First-principles data

orthorhombic TaNbW₂Co₁₂ [Fmm2] by HSE -> N(E) within ~0.4 eV of E_F 0.445 states/eV per atom, spin polarization near the Fermi level -16.93 %, largest local magnetic moment (spin contribution) 1.599 μ_B
cubic Ca₃AlO [Pm-3m], sodium replacing calcium, 1 out of 24 by vdW-DF-cx+U -> N(E) within ~0.4 eV of E_F 0.560 states/eV per atom
tetragonal TaNbSn [I4mm] by HSE -> N(E) within ~0.4 eV of E_F 0.345 states/eV per atom
orthorhombic ScTi₂NbC₄ [Imma] by r²SCAN -> N(E) within ~0.4 eV of E_F 0.158 states/eV per atom
A15 Mo₃Sn, copper replacing molybdenum, 1 out of 24 by HSE -> N(E) within ~0.4 eV of E_F 0.445 states/eV per atom
orthorhombic FeAl₆ [Cmcm], cadmium replacing aluminum (site 1 of 3), 1 out of 24 by HISS -> N(E) within ~0.4 eV of E_F 0.225 states/eV per atom
cubic ScWCr₄ [F-43m], neutral chromium-site vacancy, 24-atom supercell by GGA-PBEsol -> N(E) within ~0.4 eV of E_F 0.839 states/eV per atom
Au7InSn2Sb2 [Fmmm], Ag substituting for Au (6-fold site), 1 in 14 by r²SCAN+SOC -> N(E) within ~0.4 eV of E_F 0.423 states/eV per atom
tetragonal Ta₃W₄Cr [P4/mmm], vanadium replacing tungsten (14-fold site), 1 out of 16 by SCAN+rVV10 -> N(E) within ~0.4 eV of E_F 0.598 states/eV per atom
EuZnCuGa2 [I212121] by HISS -> N(E) within ~0.4 eV of E_F 0.354 states/eV per atom, spin polarization near the Fermi level -1.93 %, largest local magnetic moment (spin contribution) 6.960 μ_B
tetragonal In₅GaS₈ [I-4], neutral native gallium interstitial, 28-atom supercell by GGA-PBEsol -> N(E) within ~0.4 eV of E_F 0.171 states/eV per atom
trigonal Pt₄Cu₃Al₃ [P3m1] by r²SCAN+SOC -> N(E) within ~0.4 eV of E_F 0.344 states/eV per atom
Cu2GeTe3 [Fdd2], neutral Cu vacancy (site 2 of 3), 24-atom cell by GGA-PBEsol -> N(E) within ~0.4 eV of E_F 0.317 states/eV per atom
tetragonal CaMg₄Sn₃ [P4/mmm], cadmium replacing magnesium, x_Cd = 6.25% by MS-PBEl -> N(E) within ~0.4 eV of E_F 0.246 states/eV per atom
monoclinic Pt₃Cu₈ [C2/m], iron replacing platinum (next to 11 Cu and 1 Pt), 1 out of 9 by r²SCAN -> N(E) within ~0.4 eV of E_F 0.366 states/eV per atom, spin polarization near the Fermi level -15.49 %, total magnetic moment per cell 3.341 μ_B, largest local magnetic moment (spin contribution) 3.182 μ_B
tetragonal Ti₃NbPt₁₂ [P4/mmm], neutral titanium-site vacancy (site 1 of 2), 32-atom supercell by GGA-PBEsol -> N(E) within ~0.4 eV of E_F 0.543 states/eV per atom
tetragonal AgGa₆Sn [P4/mmm], magnesium replacing silver, 1 out of 4 by GGA-PBEsol -> N(E) within ~0.4 eV of E_F 0.366 states/eV per atom
tetragonal Ti₄NbW₃Cu₄ [I4mm] by r²SCAN -> N(E) within ~0.4 eV of E_F 0.632 states/eV per atom, Voigt–Reuss–Hill shear modulus 68.19 GPa, Hill Young's modulus E_H 181.8 GPa, excess enthalpy over a mechanical mixture of P4/nmm TiWCu and P4/nmm TiNbCu 3.501 meV/atom, Voigt-Reuss-Hill Poisson ratio ν_VRH 0.333, longitudinal acoustic velocity (polycrystalline average) 5.166 km/s
hexagonal Zr₄C₂SbS [P-6m2], neutral zirconium-site vacancy (site 2 of 2), 32-atom supercell by r²SCAN -> N(E) within ~0.4 eV of E_F 0.363 states/eV per atom
B2 CoGa by r²SCAN -> N(E) within ~0.4 eV of E_F 0.589 states/eV per atom
tetragonal Ru₃Ta₃Ni₂ [P4mm] by r²SCAN -> N(E) within ~0.4 eV of E_F 1.008 states/eV per atom
Hf4ZnN2S [P-6m2], Se substituting for N, 1 in 8 by r²SCAN+rVV10 -> N(E) within ~0.4 eV of E_F 0.329 states/eV per atom
Zr2V2C3N [C2/m] by r²SCAN -> N(E) within ~0.4 eV of E_F 0.396 states/eV per atom
tetragonal Ni₅InP [P4/mmm] by vdW-DF2 -> N(E) within ~0.4 eV of E_F 0.404 states/eV per atom